DFT results

## CCHCHCO* on Ru(10-11)
r2SCAN+rVV10//rev-vdW-DF2 results
remark: the same calculation in rev-vdW-DF2 missed its lab check
formation energy w.r.t. CH4(g) + H2O(g) + H2(g): 3.49 eV

## beta-silicon nitride, substitutional Rh on the Si site (Rh(Si)), net spin 1 μB at charge -2 and 0 μB at charge -3, in a metastable form at charge -2
DD-r2SCAN + one-dimensional multiphonon theory with HSE06 coupling results
remark: one charge is never the lowest (negative U); the spin is unsure; a lower electronic state was found; the carrier changes its orbital on the way; one vibration describes it poorly; the repulsion is overstated; such values missed their lab check badly, and real capture can be far faster
electron trapping cross-section at 300 K, direct multiphonon mechanism, trap charge -2 before capture: 1.1e-19 cm²